First-principles data

We ran PBEsol ΔSCF on r²SCAN+rVV10 geometries on a Si atom (in C6H14NSi; bonded to N and 2 C, and to O of the surface) of the adsorbed product of the step O-H* + SiMe3(NC4H8) → O-SiMe2(NC4H8)* + CH4 on α-cristobalite SiO$_{2}$ (101) with silanol number α$_{OH}$ = 4.9 nm⁻² (single silanols) (coverage = 0.61/nm2) (remark: not checked against measurements; the product may have lower forms) and found that its core-level Si 2p3/2 binding-energy shift (relative to Si bonded to N and 3 C in gaseous SiMe3(NC4H8)) is 1.20 eV.
When a Si atom (in Cl3Si; bonded to 3 Cl, and to O of the surface) of reacted SiCl4 (split into Cl3Si (on Ir and O) and Cl (on Ir)) on Ir(111), with a quarter layer of O in fcc hollows (2×2) (coverage 0.98 per nm²) is calculated with RPBE ΔSCF on r²SCAN+rVV10 geometries (remark: not checked against measurements; other products may be lower), the core-level Si 2p3/2 binding-energy shift (relative to Si bonded to 4 Cl in gaseous SiCl4, after adding the adsorbate-free surface's work function) is -2.42 eV.
We ran r²SCAN ΔSCF on r²SCAN+rVV10 geometries on a Si atom (in SiH3; bonded to 3 H, and to O of the surface) of reacted SiH4 (split into SiH3 (on O) and H (on Al)) on bare a-Al$_{2}$O$_{3}$ surface (coverage = 0.90/nm2) (remark: not checked against measurements; one small patch, and a learned potential made the glass; other products may be lower) and found that its core-level Si 2p3/2 binding-energy shift (relative to Si bonded to 4 H in gaseous SiH4) is 0.26 eV, its initial-state part of the Si 2p3/2 shift (relative to Si bonded to 4 H in gaseous SiH4) is 1.26 eV and its final-state (screening) part of the Si 2p3/2 shift (relative to Si bonded to 4 H in gaseous SiH4) is -1.00 eV.
When a Si atom (bonded to 3 H and Cl) of intact adsorbed SiH3Cl on Ru(0001), with a quarter layer of O in hcp hollows (2×2) (coverage 0.99 per nm²) is calculated with PBEsol ΔSCF on r²SCAN+rVV10 geometries (remark: not checked against measurements; at best metastable, as a reacted form is lower), the core-level Si 2p3/2 binding-energy shift (relative to Si bonded to 3 H and Cl in gaseous SiH3Cl, after adding the adsorbate-free surface's work function) is -1.50 eV.